BEEF-vdW gives a neutral vacant Cu site (next to 6 Al and 4 Cu) in CoCu₅Al₄ in No. 12 (supercell size: 30 atoms) a density of electronic states g(E) within roughly 0.4 eV on either side of the Fermi level of 0.526 states/eV per atom, a degree of spin polarisation around EF of -28.96 %, a total magnetization of the cell of 3.274 Bohr magnetons and a largest atomic spin magnetic moment of 1.085 Bohr magnetons.
PBEsol+SOC predicts that a two-dimensional crystal of MnGeCl₄ in No. 12 (1L) has a net magnetization of 0.83 μ_B/atom.
WC gives ZrTiSn in No. 189 a density of electronic states g(E) within roughly 0.4 eV on either side of the Fermi level of 0.810 states/eV per atom.
r2SCAN+SOC gives ordered Sc₀.₅Ga₀.₂₅Al₀.₂₅N in No. 12 a calculated widest band gap in the vicinity of the Fermi level of 1.540 eV and a calculated occupied-unoccupied gap of 1.540 eV.
rev-vdW-DF2 predicts that TiBrCl in No. 8 (remark: doubtful: it relaxed to a cell whose proportions differ from the given one's by over 8%) has a V/N of 20.9 Å³ per atom.
r2SCAN gives a (100)-oriented film of ZrPd₂Cu (film thickness ca. 8 Å, Miller indices {110} in the underlying tetragonal lattice, Au substitution at the outermost Cu positions) a vacuum work function of 4.28 eV.
vdW-DF-cx gives LaRuFeSi₂ in No. 119 (remark: doubtful: it includes the strain energy of another functional's geometry) a formation energy from the elements of -0.74 eV per atom.
HSE06+D3(BJ) gives a neutral vacant Ta site (site 2 of 2) in ordered HfTaSe₃.₅Te₀.₅ in No. 6 (supercell size: 24 atoms) a density of electronic states g(E) within roughly 0.4 eV on either side of the Fermi level of 0.236 states/eV per atom.
HSE03 predicts that Ta substituting for Zr in Zr2Pd9Al in P4/mmm (1 in 4) has a density of electronic states g(E) within roughly 0.4 eV on either side of the Fermi level of 0.105 states/eV per atom.
LDA predicts that Co₃Cu in No. 59 (remark: doubtful: it includes the strain energy of another functional's geometry) has a formation energy from the elements of 0.15 eV per atom.
GAM gives ordered Ca₄Mg₁.₅Zn₁.₅ in No. 38 (remark: doubtful: it includes the strain energy of another functional's geometry) a formation energy from the elements of -0.01 eV per atom.
r2SCAN+SOC predicts that a neutral vacant Ru site in Ru₄Ir₅ in No. 139 (supercell size: 27 atoms) has a density of electronic states g(E) within roughly 0.4 eV on either side of the Fermi level of 0.972 states/eV per atom.
PBEsol+D3(BJ) gives BaLaS2F in P4/nmm a formation energy from the elements of -2.87 eV per atom.
optB88-vdW predicts that a (100)-oriented surface of Hf₄Ru₃Ir in No. 139 (11.4 Å slab) (remark: doubtful: it includes the strain energy of another functional's geometry) has a specific surface energy of 2.16 J/m^2.
r2SCAN predicts that TiV5Sn2O2 in Amm2 has a V/N of 13.9 Å³ per atom.
HSE06 predicts that a two-dimensional crystal of SnI₂O₆F₂ has an E_vac − E_VBM of 8.30 eV.
PBEsol gives Ti at the Zr position in ZrTa₂Si₂ in No. 127 (site fraction 1/6) a density of electronic states g(E) within roughly 0.4 eV on either side of the Fermi level of 0.347 states/eV per atom.
LDA gives a (112̄0)-oriented surface of CsTlTe in No. 156 (9.9 Å slab) a CBM depth below vacuum of 2.35 eV.
HSE06 gives a (100)-oriented surface of Co₃Pt₃Ni₂ in No. 71 (3.6 Å slab) a net magnetization of 1.24 μ_B/atom.
PBEsol predicts that a (100)-oriented surface of Nb₂Te₃ in No. 12 (18.6 Å slab) has an avg. NN distance rNN of 2.764 Å, a height difference between the highest and lowest nuclei in the film of 16.46 Å and a closest atom–atom distance of 2.688 Å.
HSE06 gives a neutral native Ti interstitial in Hf₂TiGeO₈ in No. 3 (36-atom host supercell, chemical potentials taken from the elemental phases) a formation enthalpy of 0.43 eV.
TPSS predicts that Ga at the Ti position (12-fold site) in Ti₅Te₄ in No. 87 (site fraction 1/15) has a density of electronic states g(E) within roughly 0.4 eV on either side of the Fermi level of 0.816 states/eV per atom.
PET-OMat-S (machine-learned potential) predicts that Ga₂ScIn₃N₆ in No. 1 has a Voigt–Reuss–Hill shear modulus of 62.19 GPa, an E_VRH of 161.5 GPa, a Γ-point frequency of the computational cell's topmost phonon branch of 602.9 cm⁻¹, a mixing enthalpy with respect to Imm2 GaIn₂N₃ and Imm2 GaSc₂N₃ of 3.626 meV/atom, a Hill-averaged Poisson ratio of 0.299 and a longitudinal sound speed in the polycrystalline material of 6.050 km/s.
WC predicts that the (110) surface of SrSc4Ni5 in P4/mmm (6.8 Å film) has a calculated electronic band gap of 0.00 eV.